DFT results

PuHCl2 in R3m by r2SCAN+rVV10 => formation energy -1.9 eV/atom
Ag1 P1 Se1 in Pnma by DFT-r2SCAN => bare plasma frequency ωpl 1.16 eV, root mean square (RMS) electron velocity on the Fermi surface 2.88 ×10⁵ m/s, ρ·λ 117 ×10⁻¹⁶ Ω m², lowest free-carrier plasma energy 0.48 eV, maximum plasma energy ħω_p 1.88 eV, figure of merit ρλ along the optimal transport axis 48.1 ×10⁻¹⁶ Ω m²
P4 Sc3 Zr1 in Cmmm by DFT-r2SCAN (remark: metallic, and in good metals electrons carry most of the heat) => B/G 1.44, longitudinal elastic wave velocity (vl) 7.46 km/s, transverse sound velocity 4.48 km/s, vm 4.95 km/s, Debye temperature 556 K, minimum phonon thermal conductivity 1.3 W/mK
Rh4 Ta1 Ti5 in P4/mmm by DFT-r2SCAN (remark: elastically unstable) => density ρ 9.06 g/cc
Ag2 S2 Se1 Sn1 in Cmc2_1 by GW (G0W0 from r2SCAN) => Z(VBM) 0.73, quasiparticle weight at the conduction band minimum 0.76
Se4 Ta2 Te2 W1 in P3m1 by r2SCAN+rVV10 => main component Vzz of the EFG tensor at W -18.1 ×10²¹ V/m², EFG asymmetry parameter η at the W site 0.00
Ca2 Co1 In8 in P4/mmm by DFT-r2SCAN => mean atoms-in-molecules (AIM) basin volume for Ca 14.1 Å3, mean atoms-in-molecules (AIM) basin volume for Co 16.3 Å3, mean atoms-in-molecules (AIM) basin volume for In 26.8 Å3
Fe2 Sn3 in P-4c2 by DFT-r2SCAN => mean atoms-in-molecules (AIM) basin volume for Fe 14.3 Å3, mean atoms-in-molecules (AIM) basin volume for Sn 22.2 Å3